First-principles data

crystal, symmetry, case, theory, remark, result, observed
Co₂Mn₂SbAs, P-4m2, superlattice with 2/2 periodicity, PBE, -, density 7.661 g/cm³; mean distance to the nearest neighbour 2.439 Å; lattice constant a 4.026 Å; lattice constant c 11.35 Å; mean distance from Sb to its 4 nearest neighbours 2.520 Å; mean distance from As to its 4 nearest neighbours 2.409 Å, -
TiZrGe₂, Pmma, -, TPSS, -, density of states within about 0.4 eV of the Fermi level 0.531 states/eV per atom, -
BiAgBa, P6₃/mmc, -, PBE+rVV10L, -, formation energy -0.67 eV/atom, -
MoSeTe, -, "2D slab, two monolayers in the same orientation, tellurium above molybdenum", HSE06, doubtful, electron affinity 4.73 eV, -
zirconium disulfide, -, "2D slab, two monolayers in the same orientation, sulfur above zirconium", PBE+rVV10L, -, electron affinity 5.48 eV, -
Zr₂LaCsO₆, Amm2, -, PBE, -, volume 15.0 Å³/atom, -
MoZnSrBaO₆, R-3m, superlattice with 2/2 periodicity, PBEsol, doubtful, hole mass (harmonic mean over directions) 0.689 m_e, -
NiMnCd₂S₄, P3m1, superlattice with 1/1 periodicity, PBE, -, density of states within about 0.4 eV of the Fermi level 0.382 states/eV per atom; spin polarisation near the Fermi level -21.65 %; largest spin moment on one atom 4.159 μB, -
WTaCN, Pmm2, -, AM05, -, calculated band gap 0.00 eV, -
Na2MgGeO4, C2/m, -, SevenNet-0 (machine-learned potential), -, shear modulus (Hill average) 67.86 GPa; Young's modulus (Hill average) 168.3 GPa; highest zone-centre vibration of the computed cell 571.0 cm⁻¹, -
Sb₂SeTe₂, -, "2D slab, double layer, interlayer rotation 180°, Se at the Te top site", PET-OMat-S+D3(BJ) (machine-learned potential), -, binding energy of the two layers 0.208 J/m², -
MoFe, P4/nmm, superlattice with 2/2 periodicity, PBE, not the ground state, density 9.181 g/cm³; mean distance to the nearest neighbour 2.580 Å; lattice constant a 3.077 Å; lattice constant c 5.800 Å; mean distance from Mo to its 8 nearest neighbours 2.651 Å; mean distance from Fe to its 8 nearest neighbours 2.580 Å, MoFe (P42/mnm): density = 9 g/cm³
rock-salt HgO, Fm-3m, -, PBE, "doubtful: the average over energy may be far from the value at the Fermi level itself, and can even change the other way", density of states within about 0.4 eV of the Fermi level 0.188 states/eV per atom, -
SbGaSe₂S, -, "2D slab, bilayer, parallel stacking, Se over Se", HSEsol, -, calculated smallest direct gap 1.375 eV, -
HfSnGeSiO8, Cmmm, 2 + 2 superlattice, r²SCAN, -, formation energy -2.53 eV/atom, -
SnZrS₂Te₂, P3m1, -, LDA, -, volume 25.4 Å³/atom, -